Calculated properties

r2SCAN ΔSCF run on HZO (HfZrO4) (space group Pc), H–C defect pair (H(i)–C(O)), polar orthorhombic phase, Hf and Zr in alternate (001) planes, charge +3, on the O site with 2 Zr at 2.04 to 2.16 Å and 1 Hf at 2.13 Å, atom: O with 1 C at 1.45 Å, 2 Zr at 2.20 to 2.28 Å and 1 Hf at 2.36 Å, 1.4 Å from the defect (remark: such values missed their lab check) finished: O 1s core-level shift relative to the same site in the perfect crystal = 2.69 eV, O 1s core-level shift with respect to the site-averaged pristine bulk value = 2.47 eV, O 1s initial-state CLS vs. the equivalent site in defect-free bulk = 2.37 eV, ΔEB(O 1s) due to final-state effects (vs. the same site in the pristine host) = 0.32 eV
LAK ΔSCF on r2SCAN geometries run on amorphous In-Zn oxide (In:Zn = 1:3), O atom (of a hydroxyl; neighbours Zn at 1.98 Å (which has 4 O), In at 2.28 Å (5 O); H at 0.987 Å; 0.99 Å from the defect) at interstitial H (charge +1; as a hydroxyl; nearest metals Zn at 2.3 Å, In at 2.7 Å, Zn at 2.7 Å, Zn at 2.8 Å and In at 2.8 Å) (remark: a learned potential made the glass; without the cell's charged background, about 0.2 eV higher per unit of positive charge) finished: oxygen 1s core-level binding energy minus its mean value in the film without defects = 1.29 eV
PBEsol ΔSCF on r2SCAN geometries run on IGZO (InGaZnO4) (space group P2/m), H–N defect pair (H(i)–N(O)), Ga and Zn ordered in rows, charge 0, on the O site with 2 Ga at 1.90 Å and 2 Zn at 1.99 to 2.34 Å, atom: O with 1 Ga at 1.99 Å and 3 In at 2.19 to 2.28 Å, 2.2 Å from the defect (remark: such values missed their lab check) finished: O 1s core-level shift relative to the same site in the perfect crystal = -0.19 eV, O 1s core-level shift with respect to the site-averaged pristine bulk value = -0.31 eV
HSE06 ΔSCF run on HfO2/SiO2 on Si(001), O atom (bonded to 2 Si at 1.64 to 1.68 Å with an angle of 126°; 2.7 Å from the defect's centre; 1.8 Å into the amorphous SiO2 from the SiO2/HfO2 interface nearest the channel's lower face) at an O vacancy (charge 0; 1.3 Å into the amorphous SiO2 from the Si/SiO2 interface at the channel's lower face) in a stack (remark: atoms' shifts narrowly missed their lab check; one small model of the interface) finished: O 1s chemical shift relative to the same atom in the absence of the defect = -0.43 eV
LAK ΔSCF on r2SCAN geometries run on Mo(110)–amorphous Al2O3–Mo(110) junction with O added at an areal density of 6.2 nm⁻², O atom (bonded to 1 Si at 1.63 Å and 2 Al at 1.78 to 2.00 Å; bonded to the added Si; 3.3 Å into the amorphous Al2O3 from the electrode's outer plane) at Si on Al's site (2.9 Å into the amorphous Al2O3 from the electrode's outer plane) in a stack (remark: atoms' shifts narrowly missed their lab check; one small model of the interface; the stack has a lower, rebuilt form; includes a wider rearrangement of the stack; the shift's zero is unsure by a few tenths of an eV) finished: O 1s XPS chemical shift from the mean binding energy 3–5.5 Å from the metal electrode in defect-free amorphous Al2O3 = 1.41 eV
PBEsol ΔSCF on r2SCAN+rVV10 geometries run on amorphous SiO2 surface at a coverage of 4.1 OH per nm², O atom (in a molecule with no bond to the surface; bonded to C; accepting 2 H bonds from O) of intact adsorbed acetic acid, coverage 0.69 × 10¹⁴ cm⁻² (remark: not checked against measurements; one small patch, and a learned potential made the glass; the surface is metastable, as it has a lower form) finished: O 1s core-level shift (CLS) from the line of O bound to C in gas-phase AcOH = 0.12 eV
HSE06 ΔSCF on r2SCAN+rVV10 geometries run on β-Si3N4(0001) surface with 6.0 NH2 and 6.0 NH groups per nm², O atom (in a molecule with no bond to the surface; bonded to C; accepting an H bond from N) of intact adsorbed acetic acid, coverage 0.67 × 10¹⁴ cm⁻² (remark: not checked against measurements) finished: O 1s core-level shift (CLS) from the line of O bound to C in gas-phase AcOH = -2.38 eV
LAK ΔSCF on r2SCAN geometries run on amorphous oxide with a metal composition of In:Ga:Zn = 1:1:2, O atom (neighbours Ga at 1.84 Å (which has 4 O), Zn at 1.95 Å (4 O), Zn at 1.95 Å (4 O), Zn at 2.41 Å (4 O); 2.58 Å from the defect) at an O vacancy holding one H (charge +1; as H on metal; the missing O was bonded to 1 In and 2 Zn; nearest metals Zn at 1.8 Å, Zn at 1.9 Å, In at 2.8 Å, Zn at 2.8 Å and Zn at 3.3 Å) (remark: not checked against measurements; a learned potential made the glass; without the cell's charged background, about 0.2 eV higher per unit of positive charge) finished: oxygen 1s core-level binding energy minus its mean value in the film without defects = 0.46 eV
r2SCAN ΔSCF run on m-HfO2(010) with TiN(001) top and bottom electrodes and 3.7 additional O atoms per nm², O atom (bonded to 1 Nb at 1.80 Å and 1 Ti at 1.97 Å with an angle of 122°; bonded to the added Nb; 1.9 Å into the monoclinic HfO2(010) from the electrode's outer plane) at Nb on Hf's site (2.9 Å into the monoclinic HfO2(010) from the electrode's outer plane) in a stack (remark: atoms' shifts narrowly missed their lab check; one small model of the interface; the shift's zero is unsure by a few tenths of an eV) finished: O 1s binding energy minus its mean over atoms 3 to 5.5 Å from the metal in monoclinic HfO2(010) without the defect = -0.43 eV
PBEsol ΔSCF on HSE06 geometries run on o-phase Hf0.5Zr0.5O2(100) on an amorphous SiO2 layer, O atom (bonded to 1 H at 0.97 Å, 1 Hf at 2.08 Å and 1 Zr at 2.20 Å; bonded to the added H; 3.2 Å into the orthorhombic Hf0.5Zr0.5O2 from the interface) at interstitial H (charge +1; 2.2 Å into the orthorhombic Hf0.5Zr0.5O2 from the interface) in a stack (remark: atoms' shifts narrowly missed their lab check; one small model of the interface; the alloy is an ordered stand-in) finished: O 1s chemical shift relative to the same atom in the absence of the defect = 1.86 eV, initial-state component of the O 1s CLS vs. the same atom in the defect-free cell = 1.07 eV, final-state contribution to the O 1s core-level shift relative to the same atom without the defect = 0.79 eV
PBEsol ΔSCF on HSE06 geometries run on model 2 of the SiO2/Si(001) interface, O atom (bonded to 2 Si at 1.61 to 1.62 Å with an angle of 135°; 3.0 Å from the defect's centre; 3.1 Å into the amorphous SiO2 from the interface) at an O vacancy with added 2 F (charge 0; 0.4 Å into the amorphous SiO2 from the interface) in a stack (remark: atoms' shifts narrowly missed their lab check; one small model of the interface) finished: O 1s chemical shift relative to the same atom in the absence of the defect = 0.24 eV, initial-state component of the O 1s CLS vs. the same atom in the defect-free cell = 0.09 eV, final-state contribution to the O 1s core-level shift relative to the same atom without the defect = 0.15 eV
r2SCAN ΔSCF on r2SCAN+rVV10 geometries run on pristine Mo(110), O atom (in CO; bonded to C, and to 2 Mo of the surface) of the adsorbed product of the step CoCp(CO)2 → Co(C5H5)(CO)* + CO*, coverage 0.89 × 10¹⁴ cm⁻² (remark: not checked against measurements; the product may have lower forms) finished: core-level O 1s binding-energy shift (relative to O bonded to C in gaseous CoCp(CO)2, after adding the adsorbate-free surface's work function) = -2.73 eV, initial-state part of the O 1s shift (relative to O bonded to C in gaseous CoCp(CO)2, after adding the adsorbate-free surface's work function) = 0.57 eV, final-state (screening) part of the O 1s shift (relative to O bonded to C in gaseous CoCp(CO)2, after adding the adsorbate-free surface's work function) = -3.30 eV
r2SCAN ΔSCF on HSE06 geometries run on nitrided GeO2 on Ge(001), O atom (bonded to 2 Ge at 1.76 to 1.79 Å with an angle of 126°; 0.3 Å into the Ge from the interface) in a stack (remark: atoms' shifts narrowly missed their lab check; one small model of the interface; includes this model's interface dipole) finished: ΔBE(O 1s) vs. the amorphous GeO2 interior mean = -0.67 eV
PBEsol ΔSCF on r2SCAN geometries run on rutile SnO2 (space group P42/mnm), F on O's site next to Ga on Sn's site, charge 0, atom: O with 1 Ga at 2.00 Å and 2 Sn at 2.05 to 2.06 Å, 2.0 Å from the defect (remark: such values missed their lab check) finished: O 1s core-electron binding energy shift (ΔCEBE) relative to the pristine lattice = -0.35 eV
HSE06 ΔSCF on r2SCAN geometries run on hexagonal lanthanum(III) oxide (space group P-3m1), substitutional Si on the La site (Si(La)), charge +1, atom: O with 1 Si at 1.65 Å and 3 La at 2.66 to 2.81 Å, 1.6 Å from the defect (remark: such values missed their lab check) finished: O 1s core-level shift relative to the same site in the perfect crystal = 1.20 eV, O 1s core-level shift with respect to the site-averaged pristine bulk value = 1.33 eV
r2SCAN ΔSCF run on amorphous In-Zn-O with In:Zn = 1:1, O atom (of a hydroxyl; neighbours Zn at 2.04 Å (which has 4 O), Zn at 2.05 Å (4 O), In at 2.24 Å (6 O); H at 0.970 Å; 0.97 Å from the defect) at interstitial H (charge +1; as a hydroxyl; nearest metals Zn at 2.5 Å, Zn at 2.5 Å, In at 2.8 Å, In at 2.9 Å and In at 3.1 Å) (remark: a learned potential made the glass; without the cell's charged background, about 0.2 eV higher per unit of positive charge) finished: oxygen 1s core-level binding energy minus its mean value in the film without defects = 2.14 eV
HSE06 ΔSCF on r2SCAN geometries run on amorphous oxide with a metal composition of In:Ga:Zn = 4:1:1, O atom (neighbours Ga at 1.85 Å (which has 4 O), In at 2.16 Å (6 O), In at 2.16 Å (5 O); 2.09 Å from the defect) at an O vacancy (charge +2; the missing O was bonded to 2 In and 1 Ga; nearest metals In at 2.1 Å, In at 2.2 Å, Ga at 2.2 Å, In at 3.2 Å and In at 3.9 Å) (remark: not checked against measurements; a learned potential made the glass; without the cell's charged background, about 0.2 eV higher per unit of positive charge) finished: oxygen 1s core-level binding energy minus its mean value in the film without defects = 0.59 eV
PBEsol ΔSCF on HSE06 geometries run on polar-oriented GaN with SiO2 overlayers, O atom (bonded to 3 Si at 1.72 to 1.81 Å; 4.6 Å from the defect's centre; 3.0 Å into the amorphous SiO2 from the interface at the Ga face (0001) of GaN) at an O vacancy (charge +2; 1.2 Å into the amorphous SiO2 from the interface at the Ga face (0001) of GaN) in a stack (remark: atoms' shifts narrowly missed their lab check; one small model of the interface; atoms move off their sites) finished: O 1s chemical shift relative to the same atom in the absence of the defect = 2.65 eV, initial-state component of the O 1s CLS vs. the same atom in the defect-free cell = 2.98 eV, final-state contribution to the O 1s core-level shift relative to the same atom without the defect = -0.33 eV
r2SCAN ΔSCF run on amorphous oxide with a metal composition of In:Ga:Zn = 5:1:3, O atom (neighbours Zn at 1.95 Å (which has 4 O), Ga at 2.06 Å (5 O), In at 2.10 Å (5 O), In at 2.34 Å (6 O)), non-defective cell, melt-quench realization 4 (remark: not checked against measurements; a learned potential made the glass) finished: oxygen 1s core-level binding energy minus its mean value in the film without defects = 0.13 eV
LAK ΔSCF on r2SCAN geometries run on amorphous In-Ga-Zn oxide (In:Ga:Zn = 3:1:2), O atom (neighbours Ga at 1.84 Å (which has 4 O), Zn at 2.00 Å (4 O), In at 2.25 Å (6 O)), defect-free, quenched sample 5 (remark: not checked against measurements; a learned potential made the glass) finished: oxygen 1s core-level binding energy minus its mean value in the film without defects = -0.01 eV
HSE06 ΔSCF run on amorphous InGa3Zn2O8 capped with amorphous HfO2, O atom (bonded to 1 Ga at 1.86 Å, 1 Zn at 1.99 Å and 2 In at 2.32 to 2.37 Å; 3.1 Å from the defect's centre; 3.1 Å into the amorphous InGa3Zn2O8 from the interface) at C on O's site with added H (charge +3; 0.7 Å into the amorphous InGa3Zn2O8 from the interface) in a stack (remark: atoms' shifts narrowly missed their lab check; one small model of the interface; includes a wider rearrangement of the stack; atoms move off their sites; a lower structure may be missing) finished: ΔBE(O 1s) vs. the interior mean of defect-free amorphous InGa3Zn2O8 = 0.47 eV
HSE06 ΔSCF on r2SCAN geometries run on amorphous In-Ga-O with In:Ga = 1:1, O atom (of a hydroxyl; neighbours Ga at 2.13 Å (which has 5 O), In at 2.24 Å (5 O), In at 2.36 Å (6 O), In at 2.57 Å (6 O); H at 1.011 Å; 1.01 Å from the defect) at interstitial H (charge -1; as a hydroxyl; nearest metals Ga at 2.5 Å, In at 2.6 Å, In at 2.8 Å, In at 2.9 Å and In at 3.0 Å) (remark: a learned potential made the glass; metals trap two of the electrons, and in HSE06 such forms are almost never as stable as charge +1; includes a lasting rearrangement of the glass; without the cell's charged background, about 0.2 eV higher per unit of positive charge) finished: oxygen 1s core-level binding energy minus its mean value in the film without defects = 0.62 eV
PBEsol ΔSCF on HSE06 geometries run on amorphous InGaZnO4 capped with amorphous Al2O3, O atom (bonded to 3 Al at 1.79 to 1.81 Å; 2.8 Å from the defect's centre; 1.5 Å into the amorphous Al2O3 from the interface) at an O vacancy with added N (charge -1; 0.1 Å into the amorphous InGaZnO4 from the interface) in a stack (remark: atoms' shifts narrowly missed their lab check; one small model of the interface; includes a wider rearrangement of the stack; the band offset between the layers probably has the wrong sign) finished: ΔBE(O 1s) vs. the interior mean of defect-free amorphous InGaZnO4 = 0.81 eV, ΔE_init(O 1s) relative to the mean binding energy inside defect-free a-InGaZnO4 = -0.47 eV, total minus initial-state O 1s BE shift, both measured from the mean line inside the amorphous InGaZnO4 with the defect absent = 1.28 eV
HSE06 ΔSCF on r2SCAN geometries run on bixbyite indium sesquioxide, missing In atom (V(In)), charge -3, on the In site with 6 O at 2.18 Å, atom: O with 3 In at 2.04 to 2.13 Å, 2.5 Å from the defect (remark: such values missed their lab check) finished: O 1s core-electron binding energy shift (ΔCEBE) relative to the pristine lattice = -1.81 eV
HSE06 ΔSCF run on monoclinic-phase (001) HfO2 on top of a-SiO2, O atom (bonded to 2 Hf at 2.04 to 2.05 Å and 1 La at 2.29 Å; bonded to the added La; 2.0 Å into the monoclinic HfO2 from the interface) at an O vacancy with 2 La in place of 2 Hf beside it (charge -1; spin moment 1 μB; 0.9 Å into the monoclinic HfO2 from the interface) in a stack (remark: atoms' shifts narrowly missed their lab check; one small model of the interface; the mean of any spin-split line; includes a wider rearrangement of the stack) finished: O 1s chemical shift relative to the same atom in the absence of the defect = -0.47 eV
PBEsol ΔSCF on r2SCAN geometries run on C (space group Fd-3m), O on C's site next to O on C's site, charge +2, atom: O with 3 C at 1.53 Å, part of the defect (remark: such values missed their lab check) finished: O 1s core-level shift with respect to the oxygen interstitial in the 0 charge state = 3.90 eV
r2SCAN ΔSCF on HSE06+D3(BJ) geometries run on amorphous HfO2 film on a monolayer of WSe2, O atom (bonded to 1 H at 0.96 Å and 2 Hf at 2.15 to 2.18 Å; 1.5 Å into the amorphous HfO2 from the interface) in a stack (remark: atoms' shifts narrowly missed their lab check; one small model of the interface) finished: ΔBE(O 1s) vs. the amorphous HfO2 interior mean = 1.50 eV
PBEsol ΔSCF on HSE06 geometries run on 4H-SiC(11-20) surface covered with nitrided SiO2, O atom (bonded to 2 Si at 1.62 Å with an angle of 132°; 5.5 Å into the amorphous SiO2 from the interface) in a stack (remark: atoms' shifts narrowly missed their lab check; one small model of the interface) finished: ΔBE(O 1s) vs. the amorphous SiO2 interior mean = 0.03 eV, initial-state O 1s core-level shift with respect to the average line position inside the a-SiO2 = 0.02 eV, electronic relaxation contribution to the O 1s BE shift from the average over interior oxygen atoms of the amorphous SiO2 = 0.01 eV
RPBE ΔSCF on r2SCAN+rVV10 geometries run on pristine W(110), O atom (in CH3O2S; bonded to S, and to W of the surface; one of 2 alike) of reacted MeSO3H (split into CH3O2S (on W) and OH (on W)), coverage 0.88 × 10¹⁴ cm⁻² (remark: not checked against measurements; other products may be lower) finished: core-level O 1s binding-energy shift (relative to O bonded to S in gaseous MeSO3H, after adding the adsorbate-free surface's work function) = -2.32 eV
r2SCAN ΔSCF run on amorphous oxide with a metal composition of In:Ga:Zn = 1:3:6, O atom (neighbours Ga at 1.80 Å (which has 3 O), Ga at 1.85 Å (3 O), Zn at 2.03 Å (4 O); 2.58 Å from the defect) at an O vacancy holding one H (charge -1; as H on metal; the missing O was bonded to 1 Ga and 3 Zn; nearest metals Ga at 1.8 Å, Zn at 1.9 Å, Zn at 2.2 Å, Zn at 2.6 Å and Zn at 3.3 Å) (remark: not checked against measurements; a learned potential made the glass; metals trap two of the electrons, and in HSE06 such forms are almost never as stable as charge +1; without the cell's charged background, about 0.2 eV higher per unit of positive charge) finished: oxygen 1s core-level binding energy minus its mean value in the film without defects = 0.18 eV
r2SCAN ΔSCF run on baddeleyite (zirconium oxide), substitutional Sb on the Zr site (Sb(Zr)), charge +1, atom: O with 3 Zr at 2.10 to 2.18 Å and 1 Sb at 2.62 Å, 2.6 Å from the defect (remark: such values missed their lab check) finished: O 1s core-level shift relative to the same site in the perfect crystal = -0.29 eV, O 1s core-level shift with respect to the site-averaged pristine bulk value = -0.07 eV, O 1s initial-state CLS vs. the equivalent site in defect-free bulk = -0.25 eV, ΔEB(O 1s) due to final-state effects (vs. the same site in the pristine host) = -0.04 eV
PBEsol ΔSCF on r2SCAN+rVV10 geometries run on pristine Cu(111), O atom (bonded to H and C) of intact adsorbed CF3COOH, coverage 1.14 × 10¹⁴ cm⁻² (remark: not checked against measurements) finished: O 1s core-electron binding energy shift (ΔCEBE) from the O with bonded neighbours H and C in CF3COOH vapour, once the pre-adsorption work function is added to the surface value = -2.84 eV